Calculated properties

crystal & symmetry & case & method & result \\
\hline
orthorhombic WRuO$_{4}$ & No. 65 & (010) plane strained biaxially by -2% & GGA-PBEsol & longest distance from Ru to its first shell of neighbours 1.989 Å; strain normal to the (010) plane 0.789 % \\
RuAl2 & Fddd & +2% uniaxial strain along [100] & r²SCAN & longest distance from Ru to its first shell of neighbours 2.762 Å; mean transverse strain -0.382 % \\
marcasite-type RuSb$_{2}$ & No. 58 & - & r²SCAN & longest distance from Ru to its first shell of neighbours 2.661 Å \\
orthorhombic RuOS & No. 31 & (001) plane strained biaxially by +0.8% & GGA-PBEsol & longest distance from Ru to its first shell of neighbours 2.274 Å; strain normal to the (001) plane -0.710 % \\
RuB2 & Pmmn & +1.6% biaxial strain in the (001) plane & r²SCAN & longest distance from Ru to its first shell of neighbours 2.270 Å; strain normal to the (001) plane -0.627 % \\
Ru2P & Pnma & -0.5% biaxial strain in the (001) plane & GGA-PBEsol & longest distance from Ru to its first shell of neighbours 2.463 Å; strain normal to the (001) plane 0.594 % \\
marcasite-type RuAs2 & Pnnm & +2% biaxial strain in the (001) plane & GGA-PBE & longest distance from Ru to its first shell of neighbours 2.519 Å; strain normal to the (001) plane -0.976 % \\
orthorhombic RuRhCo$_{6}$ & No. 25 & - & GGA-PBEsol & longest distance from Ru to its first shell of neighbours 2.555 Å \\
monoclinic RuCo$_{2}$NiSi$_{8}$ & No. 8 & pressure: 12 GPa & r²SCAN & longest distance from Ru to its first shell of neighbours 2.391 Å; change in volume -5.393 % \\
Hf3Ru2CoAs3 & Amm2 & +0.75% biaxial strain in the (001) plane & GGA-PBE & longest distance from Ru to its first shell of neighbours 3.054 Å; strain normal to the (001) plane -0.668 % \\
orthorhombic Ru$_{3}$Ni & No. 47 & pressure: 7.5 GPa & GGA-PBEsol & longest distance from Ru to its first shell of neighbours 2.653 Å; change in volume -2.228 % \\
TiRu2IrO8 & P2/m & +0.8% uniaxial strain along [100] & GGA-PBE & longest distance from Ru to its first shell of neighbours 1.999 Å; mean transverse strain -0.320 % \\
orthorhombic ordered RuGe$_{0.5}$Si$_{0.5}$ & No. 31 & (001) plane strained biaxially by -1% & GGA-PBEsol & longest distance from Ru to its first shell of neighbours 2.522 Å; strain normal to the (001) plane 0.872 % \\
monoclinic Ru$_{2}$Ni & No. 12 & (001) plane strained biaxially by -1.5% & GGA-PBEsol & longest distance from Ru to its first shell of neighbours 2.626 Å; strain normal to the (001) plane 1.408 % \\
monoclinic Na$_{4}$RuPtSb$_{4}$ & No. 12 & +1.5% [010] uniaxial strain & r²SCAN & longest distance from Ru to its first shell of neighbours 3.044 Å \\
orthorhombic RuCoPtAg & No. 47 & pressure: 3 GPa & GGA-PBEsol & longest distance from Ru to its first shell of neighbours 2.726 Å; change in volume -1.524 % \\